Simulation summary

| Formula | Symmetry | Case | Method | Result |
|---|---|---|---|---|
| ScNbO<sub>4</sub> (scandium niobate) | C2/m, #12 | ε<sub>biax</sub> = +1.6% in the (001) plane | MACE-MPA-0 (machine-learned potential) | strain energy per atom 6.618 meV atom⁻¹; average in-plane stress (tensile positive) 4.538 GPa |
| Ga<sub>3</sub>NPAs | Imm2, #44 | with the lattice vectors of Al<sub>3</sub>NPAs | DFT-LDA | calculated energy band gap 0.00 eV |